- 3C-germanium carbide, +1% biaxial strain in the (001) plane: LDA m<sub>h</sub>* (harmonic average over directions) 0.369 m_e, strain-induced change in total energy 2.720 meV atom⁻¹, ⟨σ<sub>∥</sub>⟩ (tension positive) 3.620 GPa
- LaBiAl<sub>2</sub>O<sub>6</sub> (P-3m1): PBEsol m<sub>h</sub>* (harmonic average over directions) 1.924 m_e
- Sb2AsPO10 (C2), -1.5% uniaxial strain along [001]: PBE m<sub>h</sub>* (harmonic average over directions) 2.284 m_e, strain-induced change in total energy 2.352 meV atom⁻¹, uniaxial stress σ (positive in tension) -3.372 GPa
- MgCdSn2O6 (R3), +1.5% biaxial strain in the (10-10) plane, other dimensions held: PBEsol m<sub>h</sub>* (harmonic average over directions) 2.234 m_e, strain-induced change in total energy 4.698 meV atom⁻¹, ⟨σ<sub>∥</sub>⟩ (tension positive) 4.408 GPa
- KLaTi2O6 (P4/mmm): PBEsol (remark: doubtful) m<sub>h</sub>* (harmonic average over directions) 1.408 m_e
- HfZrO4 (Pc), -0.5% biaxial strain in the (001) plane: r2SCAN m<sub>h</sub>* (harmonic average over directions) 1.930 m_e, strain-induced change in total energy 0.945 meV atom⁻¹, ⟨σ<sub>∥</sub>⟩ (tension positive) -2.400 GPa
- chalcopyrite-type LiPN<sub>2</sub>, -0.5% biaxial strain in the (001) plane: r2SCAN m<sub>h</sub>* (harmonic average over directions) 1.274 m_e
- ScBa<sub>2</sub>NbO<sub>6</sub> (P4/mmm), +4.5% biaxial strain in the (001) plane: PBE (remark: doubtful) m<sub>h</sub>* (harmonic average over directions) 1.734 m_e
- CdZnSi2S6 (R3), +2.25% shear strain between [11-20] and [1-100]: PBEsol m<sub>h</sub>* (harmonic average over directions) 0.603 m_e, strain-induced change in total energy 1.366 meV atom⁻¹, shearing stress 1.060 GPa
- GaAl<sub>2</sub>As<sub>3</sub> (P3m1), +1.6% uniaxial strain along [1-100]: LDA m<sub>h</sub>* (harmonic average over directions) 0.175 m_e, strain-induced change in total energy 1.985 meV atom⁻¹, uniaxial stress σ (positive in tension) 1.791 GPa
- PbSnTi<sub>2</sub>O<sub>6</sub> (P4/mmm): PBEsol m<sub>h</sub>* (harmonic average over directions) 0.391 m_e
- CdZnTe<sub>2</sub> (Cm), -1.5% biaxial strain in the (001) plane: optB88-vdW m<sub>h</sub>* (harmonic average over directions) 0.198 m_e
- Sr2ZrHfO6 (P4/mbm): PW91 (remark: doubtful) m<sub>h</sub>* (harmonic average over directions) 2.683 m_e
- TiSnSi2O8 (P-4m2): LDA (remark: doubtful) m<sub>h</sub>* (harmonic average over directions) 1.762 m_e
- TiSn<sub>3</sub>S<sub>4</sub>Se<sub>4</sub> (Cm): r2SCAN m<sub>h</sub>* (harmonic average over directions) 0.791 m_e
- InGaN2 (P3m1): GLLB-SC m<sub>h</sub>* (harmonic average over directions) 0.318 m_e
- In<sub>2</sub>SeS (P-3m1), +1% biaxial strain in the (0001) plane, other dimensions held: PBEsol+D3(BJ) m<sub>h</sub>* (harmonic average over directions) 0.134 m_e, strain-induced change in total energy 1.929 meV atom⁻¹, ⟨σ<sub>∥</sub>⟩ (tension positive) 0.963 GPa
- H<sub>12</sub>CuSnN<sub>2</sub>O<sub>6</sub> (P-1), +3% biaxial strain in the (100) plane: rev-vdW-DF2 (remark: doubtful) m<sub>h</sub>* (harmonic average over directions) 4.085 m_e
- scandium orthoaluminate (R3c): PBE m<sub>h</sub>* (harmonic average over directions) 1.109 m_e, modulus of rigidity (Hill average) 98.44 GPa, Young's modulus E in the Hill approximation 249.5 GPa, elastic stiffness coefficient c<sub>11</sub> 363.2 GPa, elastic stiffness coefficient c<sub>12</sub> 163.7 GPa; vs observed: ScAlO3 (perovskite, Pnma): shear modulus 140 GPa (isotropic aggregate value)
- LiBiO2 (P4mm): rev-vdW-DF2 (remark: doubtful) m<sub>h</sub>* (harmonic average over directions) 0.861 m_e
- rutile titanium(IV) oxide, +1.5% shear strain between [001] and [100]: PBE m<sub>h</sub>* (harmonic average over directions) 3.407 m_e, strain-induced change in total energy 0.863 meV atom⁻¹, shearing stress 1.728 GPa; vs observed: unstrained TiO2 (anatase, I41/amd): hole mass 0.8 m_e
- Ga<sub>4</sub>PAs<sub>3</sub> (Amm2), -3% biaxial strain in the (001) plane: r2SCAN m<sub>h</sub>* (harmonic average over directions) 0.159 m_e, strain-induced change in total energy 17.43 meV atom⁻¹, ⟨σ<sub>∥</sub>⟩ (tension positive) -4.385 GPa
- 15R-carborundum (R3m): mBJ m<sub>h</sub>* (harmonic average over directions) 0.616 m_e; vs observed: SiC (alpha, wurtzite, P63mc): hole mass 1 m_e (300 K)
- K<sub>3</sub>TaO<sub>8</sub> (I-42m), +1.5% biaxial strain in the (001) plane, other dimensions held: WC m<sub>h</sub>* (harmonic average over directions) 3.917 m_e
- silver sesquioxide (Fdd2), +0.8% uniaxial strain along [001]: PBE m<sub>h</sub>* (harmonic average over directions) 3.405 m_e, strain-induced change in total energy 0.009 meV atom⁻¹, uniaxial stress σ (positive in tension) 0.234 GPa
- Mg<sub>2</sub>PbSn<sub>2</sub>S<sub>5</sub> (I4/mmm), +2% biaxial strain in the (001) plane, other dimensions held: PBE (remark: doubtful: the gap is so narrow that the bands may be inverted) m<sub>h</sub>* (harmonic average over directions) 0.131 m_e
- GeSi<sub>7</sub>C<sub>8</sub> (Pm), on the lattice of SnSi7C8: GFN1-xTB (tight binding) m<sub>h</sub>* (harmonic average over directions) 1.004 m_e
- HfGe2Si3N8 (Pm), +1.6% biaxial strain in the (100) plane: PBE (remark: doubtful) m<sub>h</sub>* (harmonic average over directions) 1.532 m_e
- Ba2TiSnO6 (P4/mmm), -2.4% uniaxial strain along [001]: SCAN (remark: doubtful) m<sub>h</sub>* (harmonic average over directions) 1.151 m_e
- LuScF<sub>6</sub> (P-3m1): PBEsol (remark: doubtful) m<sub>h</sub>* (harmonic average over directions) 2.655 m_e
- ScGa<sub>2</sub>AlN<sub>4</sub> (Pm): mBJ (remark: doubtful) m<sub>h</sub>* (harmonic average over directions) 0.684 m_e
- Ba<sub>2</sub>MgCl<sub>4</sub>I<sub>2</sub> (I4/mmm), at 1.5 GPa: PBEsol m<sub>h</sub>* (harmonic average over directions) 1.152 m_e